First-principles data

Zr₄AlAsN₂ in P6̄m2, on the lattice of Ti4AlAsN2 | r2SCAN | phonon-induced electrical resistivity parallel to the basal plane at 300 K: 23.57 μΩ·cm | phonon-limited electrical resistivity ρc at 300 K: 30.07 μΩ·cm | electron-phonon interaction constant lambda: 0.314 | average distance an electron travels between collisions at 300 K: 8.640 nm